Simulation summary

r²SCAN+rVV10 gives chalcopyrite CdSiAs₂ (1 0 3) in #122 a specific surface energy of 0.9 J/m^2.

DFT (r2SCAN) gives MgCr₂Te₄ (3 1 0) in #227 a specific surface energy of 0.5 J/m^2.

DFT (r2SCAN) gives BaW₂O₆ (1 1 1) in #63 a specific surface energy of 1.0 J/m^2.

DFT (r2SCAN) gives NiAs-type AlP (112̄2) in #194 a specific surface energy of 0.8 J/m^2.